Simulation summary

1. baddeleyite-type HfO₂, carbon on the oxygen site neighboring magnesium on the hafnium site (CO–MgHf), charge +1, spin 1/2, on the O site with 3 Hf at a mean 2.08 Å, about C1 symmetry, nucleus: Hf with 6 O at 2.03 to 2.23 Å and 1 C at 2.40 Å, 2.4 Å from the atom with the most spin: r2SCAN on HSE06 geometries (remark: the isotropic part lacks core polarization) isotropic ¹⁷⁷Hf hyperfine coupling a 63.8 MHz, axial ¹⁷⁷Hf hyperfine coupling b (A∥ = a + 2b) 5.50 MHz